First-principles data

Hf2PdGa2 (P4/mbm)
functional: r2SCAN
absorptive part ε<sub>2</sub> of the interband dielectric function averaged from 800 to 2500 nm: 23

La4BiSb2N2 (C2/m)
functional: r²SCAN+rVV10
absorptive part ε<sub>2</sub> of the interband dielectric function averaged from 800 to 2500 nm: 4.3

Al<sub>2</sub>LaBa<sub>2</sub>P<sub>4</sub> (No. 12)
functional: r²SCAN+rVV10
absorptive part ε<sub>2</sub> of the interband dielectric function averaged from 800 to 2500 nm: 6.0

MgY<sub>3</sub>La<sub>3</sub>S<sub>8</sub> (No. 166)
functional: r2SCAN
absorptive part ε<sub>2</sub> of the interband dielectric function averaged from 800 to 2500 nm: 1.5

IrCa<sub>2</sub>Si<sub>3</sub> (No. 69)
functional: r2SCAN
absorptive part ε<sub>2</sub> of the interband dielectric function averaged from 800 to 2500 nm: 29

In<sub>3</sub>Pt<sub>2</sub>RhY<sub>3</sub> (No. 189)
functional: r2SCAN
absorptive part ε<sub>2</sub> of the interband dielectric function averaged from 800 to 2500 nm: 29

Ru<sub>4</sub>Mn<sub>3</sub>V (No. 47)
functional: r2SCAN
absorptive part ε<sub>2</sub> of the interband dielectric function averaged from 800 to 2500 nm: 43

Pd4AgSe (P21/m)
functional: r2SCAN
absorptive part ε<sub>2</sub> of the interband dielectric function averaged from 800 to 2500 nm: 40

RuNiLa<sub>2</sub>B<sub>2</sub>N<sub>2</sub> (No. 115)
functional: r2SCAN
absorptive part ε<sub>2</sub> of the interband dielectric function averaged from 800 to 2500 nm: 14

Al<sub>2</sub>GaV (No. 139)
functional: r2SCAN
absorptive part ε<sub>2</sub> of the interband dielectric function averaged from 800 to 2500 nm: 16

AuRhZr (No. 107)
functional: r2SCAN
absorptive part ε<sub>2</sub> of the interband dielectric function averaged from 800 to 2500 nm: 27

Zn<sub>2</sub>Ba<sub>3</sub>Ge<sub>2</sub> (No. 12)
functional: r2SCAN
absorptive part ε<sub>2</sub> of the interband dielectric function averaged from 800 to 2500 nm: 17

Ru2NbAl (P4/mmm)
functional: r2SCAN
absorptive part ε<sub>2</sub> of the interband dielectric function averaged from 800 to 2500 nm: 16

PdYGe<sub>3</sub> (No. 10)
functional: r2SCAN
absorptive part ε<sub>2</sub> of the interband dielectric function averaged from 800 to 2500 nm: 31

InRh<sub>4</sub>Sc<sub>3</sub> (No. 166)
functional: r2SCAN
absorptive part ε<sub>2</sub> of the interband dielectric function averaged from 800 to 2500 nm: 50

Pt<sub>2</sub>PdCo (No. 166)
functional: r2SCAN
absorptive part ε<sub>2</sub> of the interband dielectric function averaged from 800 to 2500 nm: 53

Al<sub>2</sub>GaZnBa (No. 107)
functional: r2SCAN
absorptive part ε<sub>2</sub> of the interband dielectric function averaged from 800 to 2500 nm: 24

IrCoFeV (No. 47)
functional: r2SCAN
absorptive part ε<sub>2</sub> of the interband dielectric function averaged from 800 to 2500 nm: 33

In<sub>5</sub>Pt<sub>6</sub>B<sub>2</sub> (No. 189)
functional: r2SCAN
absorptive part ε<sub>2</sub> of the interband dielectric function averaged from 800 to 2500 nm: 30

Ag<sub>4</sub>RhLa<sub>5</sub> (No. 123)
functional: r2SCAN
absorptive part ε<sub>2</sub> of the interband dielectric function averaged from 800 to 2500 nm: 28

Zr<sub>2</sub>BaSe<sub>4</sub> (No. 63)
functional: r²SCAN+rVV10
absorptive part ε<sub>2</sub> of the interband dielectric function averaged from 800 to 2500 nm: 7.7

GaNbTi<sub>2</sub> (No. 63)
functional: r2SCAN
absorptive part ε<sub>2</sub> of the interband dielectric function averaged from 800 to 2500 nm: 48

GaFe<sub>2</sub>Si (No. 123)
functional: r2SCAN
absorptive part ε<sub>2</sub> of the interband dielectric function averaged from 800 to 2500 nm: 8.1

Al<sub>7</sub>Mn<sub>3</sub>Sc<sub>3</sub>Si<sub>5</sub> (No. 194)
functional: r2SCAN
absorptive part ε<sub>2</sub> of the interband dielectric function averaged from 800 to 2500 nm: 37